I* + H2O* → OH* + HI* on Al-terminated Al3Ti(110); optB88-vdW//rev-vdW-DF2 (remark: not checked against measurements); reaction energy (each species adsorbed separately) 0.45 eV
CH2CN(ads) → CH2(ads) + CN(ads) on δ-Ni2Si(100) with Ni termination, axes b < a < c; r2SCAN+rVV10//rev-vdW-DF2 (remark: not checked against measurements); reaction energy (each species adsorbed separately) 0.28 eV
fragmentation of adsorbed Mo(CO)6 into Mo(CO)5 and CO adspecies on Si-terminated Mo3Si(110); RPBE//rev-vdW-DF2 (remark: this method puts whole depositions too far uphill; a bond is so stretched that an adsorbate may be little more than its pieces); reaction energy (each species adsorbed separately) -1.06 eV
surface reaction IrH(PF3)4(a) → IrH(PF3)3(a) + PF3(a) over Si-terminated IrSi(011) (axes b < a < c); RPBE//rev-vdW-DF2 (remark: this method puts whole depositions too far uphill); reaction energy (each species adsorbed separately) -1.73 eV
amorphous-like RuO2 layer on Ru(0001) with 3.8 surface OH per nm² (modelling Ru's native oxide), reaction OH* + BuSH → SBu* + H2O (BuSH = butanethiol), 1.57 nm² cell; RPBE//r2SCAN+rVV10 (remark: not checked against measurements; its electronic state is in doubt; one patch of a glass that a learned potential made; other bonds change too); reaction energy (from the separated reactants to the separated products) 0.15 eV; desorption energy of the gaseous product 0.59 eV
scission of surface-bound Mo(CO)3 into surface-bound Mo(CO)2 and CO on Mo(111); r2SCAN+rVV10//rev-vdW-DF2 (remark: this method puts whole depositions too far uphill); reaction energy (each species adsorbed separately) -0.17 eV
surface decomposition of SiF2N(CH3)2* to SiFN(CH3)2* + F* on the Si termination of NbSi2(10-12); RPBE//rev-vdW-DF2 (remark: not checked against measurements); reaction energy (each species adsorbed separately) 0.60 eV
C2H5(ads) → CH3(ads) + CH2(ads) on ε-TaN(10-11) (N termination); optB88-vdW//rev-vdW-DF2 (remark: not checked against measurements); reaction energy (each species adsorbed separately) -0.47 eV
clean GaAs (110), reaction Sb (adatom) + As (top layer) → Sb (top layer) + As (adatom) (an adatom's exchange into the top layer), 1.35 nm² cell; rev-vdW-DF2//r2SCAN+rVV10 (remark: not checked against measurements); reaction energy 0.51 eV
clean Si(001)-2×1, strained by +1.5% in its plane, reaction Ge (second layer) + Si (top layer) → Ge (top layer) + Si (second layer) (direct exchange between the top two layers; the two bonded atoms swap places directly, with no adatom or vacancy to help), 2.44 nm² cell; RPBE//r2SCAN+rVV10 (remark: not checked against measurements; a bare dimer is flat rather than buckled in some state; on this stretched face a flat dimer may be lower); reaction energy -0.37 eV
reaction iPr-dad* → CH3CH(CH3)NCHCNCH(CH3)CH3* + H* on Si-terminated NiSi2(111), iPr-dad: 1,4-diisopropyl-1,4-diazabutadiene; rev-vdW-DF2 (remark: not checked against measurements); reaction energy (each species adsorbed separately) 0.47 eV
reaction AlCl* → Al* + Cl* on Al-terminated θ-CuAl2(001); rev-vdW-DF2 (remark: this method puts whole depositions too far uphill); reaction energy (each species adsorbed separately) -0.26 eV
Si(100)-(2×1) with OH-Si-Si-H dimers, all oriented the same way along the row, reaction O-H* + O-SiH2Cl* → (O)2SiH2* + HCl (later ligand exchange; following O-H* + SiH2Cl2 → O-SiH2Cl* + HCl; the grafted Si is bonded to one O of the surface), 1.18 nm² cell; ωB97M-V//r2SCAN+rVV10 with a CCSD(T) cluster correction (remark: not checked against measurements); reaction energy (to the separated products) 0.50 eV; reaction energy (to the adsorbed products, before desorption) 0.20 eV; desorption energy of the gaseous product 0.29 eV
reaction Me-amd* + O* → CH3NC(CH3)NCH2* + OH* on Ru(10-15), Me-amd: N,N'-dimethylacetamidinate; RPBE//rev-vdW-DF2 (remark: not checked against measurements); reaction energy (each species adsorbed separately) 0.25 eV
amorphous Si3N4 with 4.3×10¹⁴ cm⁻² NH2 and 4.3×10¹⁴ cm⁻² NH, reaction [C5H7O2]* + TiCl4 → Cl* + [C5H7O2]TiCl3 at a full inhibitor layer of acetylacetone (enol) (bound by Hacac + NH2* → C5H7O2* + NH3; 3.4 per nm²), 1.16 nm² cell; rev-vdW-DF2//r2SCAN+rVV10 (remark: not checked against measurements; its edge-sharing tetrahedra may be unusually reactive; one patch of a glass that a learned potential made; the slab has a lower form); reaction energy (from the separated reactants to the adsorbed products) -1.16 eV; reaction energy (from the separated reactants to the separated products) -0.28 eV
(CH3)3CNH* → (CH3)3CN* + H* on the Si-terminated tetragonal MoSi2(112) surface; RPBE//rev-vdW-DF2 (remark: not checked against measurements); reaction energy (each species adsorbed separately) 0.26 eV
W(110) whose terrace holds 3.5 Cl atoms per nm², etch step *WOCl3 + *Cl → WOCl4(g) (the W is an adatom, and takes Cl from the terrace), 1.13 nm² cell; RPBE//r2SCAN+rVV10 (remark: not checked against measurements; its electronic state is in doubt; the initial surface has a lower form); reaction energy (to the adsorbed product in its lowest form found) 0.47 eV
cyclo[CCH(O)CH2CH2CCHCH2CH2]_ad + O_ad → cyclo[CCH(O)CH2CH2CCHCH2CH]_ad + OH_ad on the (211) surface of Rh; optB88-vdW//rev-vdW-DF2 (remark: not checked against measurements); reaction energy (each species adsorbed separately) -0.62 eV
hydroxylated monoclinic ZrO2(-111), with 4.5 bridging OH per nm², reaction Mo(PhEt)2 → Mo(PhEt)* + PhEt (Mo(PhEt)2 = bis(ethylbenzene)molybdenum), 1.33 nm² cell; HSE06-D3(BJ)//r2SCAN+rVV10 (remark: not checked against measurements); reaction energy (from the separated reactants to the separated products) -0.37 eV
amorphous SiO2 with 4.1 OH per 100 Å² of surface, reaction O-[C3H9Si]* + Ru(EtCp)2 → O-Ru(EtCp)* + [C3H9Si]EtCp (Ru(EtCp)2 = bis(ethylcyclopentadienyl)ruthenium) at a full inhibitor layer of (dimethylamino)trimethylsilane (bound by SiMe3(NMe2) + H* → SiC3H9* + C2H7N; 2.8 per nm²), less one molecule per cell,, 1.45 nm² cell; optB88-vdW//r2SCAN+rVV10 (remark: not checked against measurements; one patch of a glass that a learned potential made; the slab has a lower form); reaction energy (from the separated reactants to the adsorbed products) 2.40 eV
reaction Ir(C2H4)2(acac)* + O* → Ir(CH3C(O)CC(CH3)O)(C2H4)2* + OH* on Ir(211), acac: acetylacetonate; RPBE//rev-vdW-DF2 (remark: this method puts whole depositions too far uphill); reaction energy (each species adsorbed separately) -1.14 eV
the reaction SiOH* → OH* + Si* on Ru/Si-terminated CsCl-type RuSi(110); r2SCAN+rVV10//rev-vdW-DF2 (remark: not checked against measurements); reaction energy (each species adsorbed separately) 1.27 eV
CH3CHCHC(CH3)O* dissociation to CH3CCHC(CH3)O* + H* on the CoSi(100) surface exposing both Co and Si; r2SCAN+rVV10//rev-vdW-DF2 (remark: not checked against measurements; the slab's lower magnetic state isn't used); reaction energy (each species adsorbed separately) 0.47 eV
step in which adsorbed NH3 and adsorbed O react to give adsorbed NH2 and adsorbed OH on Al/Ni-terminated NiAl(110); RPBE//rev-vdW-DF2 (remark: not checked against measurements); reaction energy (each species adsorbed separately) 0.60 eV
the reaction Co(Cp)* → Co* + (Cp)* on Si-terminated CoSi2(111) precovered with 16.1 Si per nm², 1.12 nm² cell; optB88-vdW//rev-vdW-DF2 (remark: this method puts whole depositions too far uphill); reaction energy (each species adsorbed separately) 1.11 eV
the reaction AlH3(N(CH3)3)* → AlH2(N(CH3)3)* + H* on Al-terminated γ-TiAl(110); RPBE//rev-vdW-DF2 (remark: this method puts whole depositions too far uphill); reaction energy (each species adsorbed separately) -0.29 eV
the reaction C2H5* → CH3CH* + H* on Si-terminated ZrSi2(021) (axes c < a < b); r2SCAN+rVV10//rev-vdW-DF2 (remark: not checked against measurements); reaction energy (each species adsorbed separately) 0.34 eV
Hf(NH3)Cl2* → HfCl2* + NH3* on Hf/N-terminated HfN(100); r2SCAN+rVV10//rev-vdW-DF2 (remark: this method puts whole depositions too far uphill; the program warned about an electronic state); reaction energy (each species adsorbed separately) 0.01 eV
Al(N(CH3)2)2(acac)* → Al(N(CH3)2)(acac)* + N(CH3)2* on the Al/Ir-terminated IrAl(110) surface, acac: acetylacetonate; optB88-vdW//rev-vdW-DF2 (remark: this method puts whole depositions too far uphill); reaction energy (each species adsorbed separately) -0.44 eV
amorphous WO3 with 4.1 OH/nm² (model of the native oxide on W), reaction BuSH → SBu* + H* (by S-H scission; BuSH = butanethiol), 1.46 nm² cell; r2SCAN+rVV10 (remark: not checked against measurements; one patch of a glass that a learned potential made); reaction energy (from the separated reactants to the adsorbed products) -0.39 eV
reaction CNH2* → NH2* + C* on Si-terminated HfSi(210) (axes b < c < a); r2SCAN+rVV10//rev-vdW-DF2 (remark: not checked against measurements; the surface itself rearranges); reaction energy (each species adsorbed separately) 0.37 eV
TiCl3(a) → TiCl2(a) + Cl(a) on the Si-terminated (111) face of TiSi2, Strukturbericht C54; rev-vdW-DF2 (remark: this method puts whole depositions too far uphill); reaction energy (each species adsorbed separately) 0.05 eV